DFT results

HfSn2O6 [Pnnm] by an optimally tuned hybrid (PBE-based) => tuned short-range Hartree–Fock exchange fraction 25.8 %, spread of the Wannier function used for tuning 0.86 Å²
Sr(IO3)2 [P-3] by an optimally tuned hybrid (PBE-based) => tuned short-range Hartree–Fock exchange fraction 26.1 %, spread of the Wannier function used for tuning 1.96 Å²